Simulation summary

* ordered PbZr0.5Ti0.5O3 [P4mm], ε_[001] = -3%, uniaxial: GGA-PBEsol calculated minimum vertical band gap 2.789 eV
* Mn3CuZn4 intermetallic [Cmmm]: WC net magnetization 1.06 μ_B/atom